{"formula": "TiNb2Mn", "sg": "I4/mmm", "xc": "r2SCAN", "unscreened Drude ħω_p [eV]": 5.05, "smallest principal value of unscreened ħω_p [eV]": 3.79, "lowest-energy plasmon [eV]": 10.44, "−ε1/ε2 at 633 nm": 0.02, "total solar absorptance of an opaque surface [%]": 36, "visible light transmission (VLT) through a 10 nm film [%]": 15}